crystal; space group; system; theory; remark; result
gaseous HfF4(OH2); -; name: aquatetrafluorohafnium; binary-encounter-Bethe (BEB) theory on Hartree-Fock orbitals with an ωB97M-V threshold; "not checked against measurements; its ionization threshold is unsure; Hartree-Fock's electronic state may differ from DFT's"; "total electron-impact ionization cross section at 200 eV 8.31 Å²; total electron-impact ionization cross section at 500 eV 5.55 Å²; total electron-impact ionization cross section at 1000 eV 3.55 Å²"
gaseous Ti(NEtMe)⁻; -; triplet, anion of: (ethylmethylamido)titanium; ωB97X-D3(BJ); -; "Hirshfeld charge on the Ti atom -0.55 e; Hirshfeld charge on the ethylmethylamido ligand -0.45 e; Hirshfeld spin population on the Ti atom 1.96; Hirshfeld spin population on the ethylmethylamido ligand 0.04"
gas-phase reaction Hf(N(CH3)2)3Cp + Si(OH)(NH2)3 → Hf(OSi(NH2)3)(N(CH3)2)3 + CpH; -; "second reactant: a molecular model of a silanol on nitride; surface modeled: silicon nitride"; r2SCAN-D4//ωB97X-D3(BJ); "not checked against measurements; another of the model's groups binds in the highest saddle, which may lie too low"; activation enthalpy at 298 K (from separated reactants, singlet path) 3.5 kJ/mol
polar Pca2₁ phase of Hf₀.₅Zr₀.₅O₂ with 18.8 cat.% Ce; -; σ = 0, Hf₁₃Zr₁₃Ce₆O₆₄ SQS (one configuration), lowest path found for P reversal of 32 f.u., no constraint on the path; r²SCAN; not checked against measurements; switching barrier 19.7 meV per formula unit
H₂O₂/r-TiO₂(110) (clean); -; not dissociated, surface concentration 0.87E14 cm-2; HSE06-D3//r2SCAN+rVV10; depends on the slab's thickness; adsorption energy (negative if bound) -1.11 eV
Re(0001) bearing 5.7 terrace Cl per nm²; -; etch step *ReCl3 + *Cl → ReCl4(g) (the Re is an adatom, and takes Cl from the terrace), cell area 1.05 nm²; transition-state theory on rev-vdW-DF2//r2SCAN+rVV10; "not checked against measurements; the products lie above the transition state"; "log10 of the rate constant of crossing the barrier in s⁻¹ (25 °C) 9.5; log10 of the rate constant of crossing the barrier in s⁻¹ (250 °C) 10.9; log10 of the rate constant of crossing the barrier in s⁻¹ (600 °C) 11.6"
clean Si(001)-(2×1) with a subsurface Ge atom under the reaction site; -; reaction SiH4(g) → SiH3* + H* (dissociative adsorption) at the two atoms of one dimer (bare Si and bare Si), surface supercell of 2.36 nm²; transition-state theory on HSE06-D3(BJ)//r2SCAN+rVV10; r2SCAN+rVV10 missed its lab check on barriers; "log10 of the rate of crossing the barrier in s⁻¹ (from the gas at 1 Torr, per free site, 400 °C) 4.2; log10 of the rate of crossing the barrier in s⁻¹ (from the gas at 1 Torr, per free site, 600 °C) 4.0; log10 of the rate of crossing the barrier in s⁻¹ (from the gas at 1 Torr, per free site, 800 °C) 3.9; log10 of the rate of crossing the barrier in s⁻¹ (from the gas at 1 Torr, per free site, 1000 °C) 3.8; log10 of the rate constant of crossing the barrier in s⁻¹ (from the adsorbed state, 400 °C) 10.1; log10 of the rate constant of crossing the barrier in s⁻¹ (from the adsorbed state, 600 °C) 10.6"
Ge; Fd-3m; under a constant hydrostatic pressure of 8 GPa, in tension along [111], other stresses relaxed, stress and strain counted from the hydrostatic state; r²SCAN; -; "transverse strain (along [1-10], at 15% tensile strain) -2.3 %; transverse strain (along [1-10], at 17.5% tensile strain) -2.9 %; transverse strain (along [1-10], at 20% tensile strain) -3.4 %; transverse strain (along [1-10], at 22.5% tensile strain) -3.9 %; transverse strain (along [1-10], at 25% tensile strain) -4.7 %"
H-covered Pd(111) at a coverage of 1.3 H atoms/nm², starting from the clean surface; -; reaction H(g) → H(surface), cell area 0.79 nm²; RPBE//r2SCAN+rVV10; "r2SCAN+rVV10 missed its lab check; its electronic state is in doubt; r2SCAN+rVV10's magnetism here may be an artefact"; mean reaction energy (from zero up to this coverage) -2.62 eV
amorphous In-Ga-Zn-O (In:Ga:Zn = 10:1:1); -; "In atom (bonded to 6 O; 3.31 Å from the defect) at an O vacancy holding one H (charge -1; as H on metal; the missing O was bonded to 4 In; nearest metals In at 1.7 Å, In at 1.9 Å, In at 2.2 Å, In at 3.1 Å and In at 3.7 Å)"; r²SCAN; "such values missed their lab check, which had only other elements; a learned potential made the glass; it may ionize in a larger cell; metals trap two of the electrons, and in HSE06 such forms are almost never as stable as charge +1"; "quadrupole coupling C_Q of ¹¹⁵In 155 MHz; field-gradient asymmetry η 0.37"
Ga₂O₃ (amorphous); -; "H atom (of a hydroxyl; nearest O at 0.975 and 1.89 Å; its O has Ga at 1.95 Å (which has 5 O), Ga at 1.96 Å (5 O)) at interstitial H (charge +1; as a hydroxyl; nearest metals Ga at 2.3 Å, Ga at 2.4 Å, Ga at 2.5 Å, Ga at 2.7 Å and Ga at 3.1 Å)"; LAK on r2SCAN geometries; "such values missed their lab check, which had only other elements; a learned potential made the glass"; "quadrupole coupling C_Q of ²H 0.255 MHz; field-gradient asymmetry η 0.10"
interstitial oxygen near the interface between amorphous SiO₂ and the underlying amorphous InGaZnO₄; -; in amorphous InGaZnO₄, 3.0 Å away from interface 2, relaxed coordination 1 × In + 1 × O in charge state +1 and 3 × In in charge state -2; TASK; "one site in one model; the glass itself may hold the carrier; includes a wider rearrangement of the stack; the same calculation in HSE06 missed its lab check"; transition level above valence band of amorphous InGaZnO4 (+1/0) 0.50 eV
RuCl₄(g) + 4 Al(CH₃)₃(g) → Ru(s) + 4 Al(CH₃)₂Cl(g) + 4 CH₃(g); -; -; ωB97M(2) with measured sublimation enthalpies; the same calculation in ωB97M-V missed its lab check; reaction enthalpy at 298 K -0.47 eV
bare W(110); -; ordered monolayer of the phosphonic acid C2H7O3P (R-PO(OH)2 → RPO3H* + ½ H2, R = ethyl), 3.54 molecules per nm², 1 per cell; rev-vdW-DF2; this kind of calculation missed its lab check; monolayer thickness (from the uncoated surface's top atom to the molecules', not counting H) 4.5 Å
amorphous In-Ga-Zn-O (In:Ga:Zn = 2:1:2); -; "O atom (bonded to 2 In and 2 Zn; 2.99 Å from the defect) at an O vacancy holding one H (charge +1; as H on metal; the missing O was bonded to 1 In, 1 Ga and 1 Zn; nearest metals Ga at 1.6 Å, Zn at 2.0 Å, In at 2.4 Å, Zn at 3.5 Å and Zn at 3.7 Å)"; r²SCAN; "such values missed their lab check; a learned potential made the glass"; "quadrupole coupling C_Q of ¹⁷O -3.21 MHz; field-gradient asymmetry η 0.28"
the reaction Cu(CH3N(CH3)CH2C(CH3)O)* → Cu* + CH3N(CH3)CH2C(CH3)O* on Al-terminated θ-CuAl2(001); -; -; rev-vdW-DF2; the saddle has no imaginary mode on a rigid slab; "Cu-N distance in the transition state (breaking bond) 2.74 Å; net Bader charge on the adsorbate in the transition state -2.46 e; zero-point correction to the forward barrier -0.02 eV"
the gas-phase addition RuOF4 + H2 → RuH(OH)F4; -; -; PBE0-D3(BJ)//ωB97X-D3(BJ) (ωB97X-V for some structures); "not checked against measurements; spin-contaminated; a species has a lower, rearranged form"; reaction enthalpy at 298 K 39.9 kJ/mol
first intermediate species in the splitting of the Si–O linkage of Si(OH)₃–OSiH₃ (a molecular cluster model of SiO₂) by HF attack in water; -; "6 further explicit waters, etchant at 1 mol/L, associative path; at this point: adduct"; ωB97M-V/SMD//B3LYP-D4; -; "Si-O Wiberg bond order (bond to the leaving group) 0.53; intrinsic atomic orbital charge on the central Si 1.91 e; intrinsic atomic orbital charge on the leaving O -1.02 e; Si-F Wiberg bond order (new bond) 0.48"
the reaction MoH(Cp)* → MoH* + (Cp)* on Si-terminated tetragonal MoSi2(112); -; -; RPBE//rev-vdW-DF2; "no saddle, and the path may rise further; the top lies below the separated reactants or products"; energy of the proposed path's top above the adsorbed reactant 1.46 eV
Cl-for-O substitution in amorphous Ga-Zn oxide with 5 Ga to every 1 Zn; -; at an O position whose bonds measured 1.90 and 1.92 Å to Ga and 2.01 and 2.12 Å to Zn before the defect was created; r²SCAN; "a learned potential made the glass; not checked against measurements; one site in one model"; transition level below conduction band (+1/-1) -0.40 eV
Si dangling bond backed by two O and one Si near the SiO₂/Si(110) interface; -; 1.4 Å into the amorphous SiO2 from interface 1, total charge -1, reaction: Si-H + H in a bond of the channel → bare Si + H2; HISS; "one path at one site in one model; the bonds that change differ from those named; the same calculation in HSE06 missed its lab check"; forward barrier 1.98 eV
gaseous Al(iPr)3; -; name: triisopropylaluminium; ωB97X-D3(BJ); -; "Al-C distance (center to ligand) 1.967 Å; smallest C-Al-C angle 119 degrees; largest C-Al-C angle 120 degrees"
wurtzite aluminum nitride; -; Y_Al-V_Al associate, μ_tot(q = -2) = 1 μB, μ_tot(q = -3) = 0 μB, q = -2 in a metastable atomic configuration; r²SCAN; such values missed their lab check; "relaxation energy (charge -2, from the geometry of charge -3) 0.61 eV; Huang Rhys factor (charge -2, from the geometry of charge -3) 14; effective phonon energy (charge -2, along the -2/-3 configuration coordinate) 34 meV; relaxation energy (charge -3, from the geometry of charge -2) 0.72 eV; Huang Rhys factor (charge -3, from the geometry of charge -2) 18; effective phonon energy (charge -3, along the -2/-3 configuration coordinate) 33 meV"
amorphous In-Ga-Zn-O (In:Ga:Zn = 4:2:3); -; O atom (neighbours Ga at 1.90 Å (which has 5 O), Ga at 1.93 Å (5 O), Zn at 1.95 Å (4 O), In at 2.28 Å (6 O)), defect-free quenched configuration #1; r²SCAN; "not checked against measurements; a learned potential made the glass"; initial-state O 1s binding-energy shift (relative to its element's mean in the defect-free film) 0.15 eV
SiHCl3 adsorbed on hydroxylated monoclinic ZrO2(-111), with 4.5 bridging OH per nm²; -; coverage 0.75 per nm², reacted: split into SiHCl2 (on O and Zr) and Cl (on Zr), 1 Si-Cl bond opened; rev-vdW-DF2//r2SCAN+rVV10; "not checked against measurements; other products may be lower"; reactive adsorption energy from the gas (negative if exothermic) -1.90 eV
diamond cubic Si; Fd-3m; As on Si's site next to Pt on Si's site, charge 0, spin 1/2, about Cs symmetry, nucleus: Si with 4 Si at 2.35 to 2.36 Å, 5.95 Å from the atom with the most spin, mean of 2 alike; r2SCAN on HSE06 geometries; the isotropic part lacks core polarization; "isotropic ²⁹Si hyperfine coupling a -35.9 MHz; axial ²⁹Si hyperfine coupling b (A∥ = a + 2b) -4.48 MHz"
corundum (aluminum oxide); -; Ge_Al, charge -2, spin 1/2, about C3 symmetry, nucleus: Al with 6 O at 1.78 to 2.00 Å, 4.04 Å from the atom with the most spin, mean of 3 alike; HSE06; "this charge is never the stable one; the isotropic part lacks core polarization"; "isotropic ²⁷Al hyperfine coupling a 2.84 MHz; axial ²⁷Al hyperfine coupling b (A∥ = a + 2b) 0.36 MHz"
TaSi2; P6222; interstitial Mg; r²SCAN; "not checked against measurements; it pushes an atom of Si off its site"; solution energy (against bulk Mg) 5.23 eV
intermediate in the aqueous cleavage of the Si-H bond of Si(OSiH3)3-H (a cluster model of silicon's native oxide) by HF with acetic acid; -; "3 further explicit waters, etchant at 1 mol/L, its parts already together, associative path; at this point: adduct"; B3LYP-D4/C-PCM; -; "Si-H distance (bond to the leaving group) 1.475 Å; Si-F distance (new bond) 1.821 Å; angle between the new bond and the bond to the leaving group 85 degrees"
V₂N (divanadium nitride); P3̄1m; vacancy-mediated migration of Co, V-site substitutional–vacancy pair, vacancy also on the V site; RPBE on r2SCAN geometries; "the same calculation in r2SCAN missed its lab check; a lower path may be missing"; activation energy of diffusion at a fixed vacancy concentration 2.10 eV
8-formula-unit cell of α-PbO₂-phase TiO₂ containing 2 Al and 1 Mo in place of Ti atoms; -; minimum-energy configuration among those examined, at zero applied stress; PBEsol; "the same calculation in r2SCAN+rVV10 missed its lab check; these methods wrongly put other TiO2 phases below rutile; the α-PbO2-type cell's phonons weren't tested"; energy relative to the rutile phase -44.6 meV per formula unit
an extra Li atom in hydrogenated amorphous silicon carbonitride (SiCN:H) with 21% H; -; Fermi level at mid-gap; r²SCAN; "not checked against measurements; the glass is a bond-switching model; no lower charge was tried; the guest binds to a flaw of the glass in some cells; charge or spin leaves the guest in some cells"; most stable charge state 0.00 e